DFT results

Calculations on In2O3 (Ia-3) with Ta on 6.25% of the In sites (1.9×10²¹ cm⁻³) (periodic array of neutral dopants, site beside 6 O, at the undoped r2SCAN lattice, site symmetry 2, no spin-orbit coupling) with HSE06 on r²SCAN geometries (remark: not checked against measurements; another form is close in energy, and other methods may prefer it) yield a calculated mean in-gap impurity-band position ⟨EIB⟩ − E_VBM of 0.06 eV, a calculated energy of the in-gap impurity band bottom with respect to the valence band edge of -0.04 eV, a calculated high-energy edge of the impurity band in the forbidden gap, measured from the top of the valence band of 0.13 eV, a filling fraction of the dopant-induced band in the gap of 100 %, a fraction of the in-gap impurity band localized on Ta of 0.0 % and a contribution of the atoms neighboring Ta to the in-gap impurity band of 5 %. With r²SCAN+rVV10, we obtain for tetragonal (P42/nmc) HfO2 with Ca on 3.12% of the cation sites and compensating vacancies on 1.56% of the O sites (clamped to the polar phase's (001) plane at 0% biaxial strain, in its own lowest orientation, one quasi-random Hf31CaO63 cell) a Born effective charge Z* of Ca (average) of 2.54 e, a Born effective charge Z* of Hf (average) of 5.22 e and a Born effective charge Z* of O (average) of -2.61 e. With BEEF-vdW on rev-vdW-DF2 geometries, we obtain for an ordered monolayer of the phosphonic acid C18H39O3P (R-PO(OH)2 → RPO3H* + ½ H2, R = octadecyl) on pristine Ag(111) (grafting density 3.97 molecules/nm², 2 per simulation cell) (remark: not checked against measurements) a grafting energy per molecule from the vapour onto the ungrafted surface (favourable when negative) of -1.76 eV and a φ (uncoated substrate) of 4.67 eV. Calculations on Tm-doped polar orthorhombic ZrO₂ (Pca2₁) with Tm on 12.5% of cation sites and charge-compensating vacancies on 3.12% of O sites (stress-free, Zr₂₈Tm₄O₆₂ SQS supercell, one configuration) with DFT-HSE06 (remark: not checked against measurements; the polar phase is strongly distorted) yield an a of 5.255 Å, a unit-cell dimension along the b axis of 5.103 Å and a c lattice parameter of 5.130 Å.